{"compound": "reduced-density amorphous InGaZnO₄ (ρ = 5.24 g cm⁻³)", "system": "O atom (bonded to 2 In and 1 Ga; 3.65 Å from the defect) at an O vacancy (charge 0; the missing O was bonded to 1 In and 3 Zn; nearest metals Zn at 1.8 Å, In at 1.9 Å, Zn at 2.3 Å and Zn at 2.7 Å)", "method": "LAK on r2SCAN geometries", "remark": "such values missed their lab check; a learned potential made the glass", "¹⁷O quadrupole coupling constant (C_Q) [MHz]": 4.70}